First-principles data

At the binary-encounter-Bethe (BEB) theory on Hartree-Fock orbitals with an ωB97M-V threshold level, gaseous GaH2Me (name: dihydrido(methyl)gallium) (remark: this method missed its lab check) shows a peak electron-impact TICS of 6.93 Å². At the binary-encounter-Bethe (BEB) theory on Hartree-Fock orbitals with an ωB97M-V threshold level, gaseous Si(vinyl)2 (name: divinylsilicon) (remark: this method missed its lab check) shows a peak electron-impact TICS of 13.5 Å². At the binary-encounter-Bethe (BEB) theory on Hartree-Fock orbitals with an ωB97M-V threshold level, gaseous GaCl(OH)2 (name: chlorodihydroxogallium) (remark: this method missed its lab check) shows a peak electron-impact TICS of 8.81 Å². At the binary-encounter-Bethe (BEB) theory on G0W0 levels//ωB97X-D3(BJ) level, gaseous GeH2Br (name: bromogermyl radical) (remark: this method missed its lab check) shows a peak electron-impact TICS of 9.08 Å².